| Crystal | Functional | Remark | Activation energy relative to the separately adsorbed reactants [eV] |
|---|---|---|---|
| reaction CCHOH* + O* → CCHO* + OH* on the Ru(0001) surface | r2SCAN+rVV10//rev-vdW-DF2 | the same calculation in rev-vdW-DF2 missed its lab check; the top lies below the separated reactants or products | 0.53 |